Calculated properties

* AuSn₂ [Fm3̄m, no. 225]: r²SCAN+rVV10 electronic density of states near the Fermi level (within about 0.4 eV) 0.460 states/eV per atom
* GeSi8C3 [P3m1], P substituting for C (site 3 of 3), 1 in 9: revPBE+D3(BJ) electronic density of states near the Fermi level (within about 0.4 eV) 0.198 states/eV per atom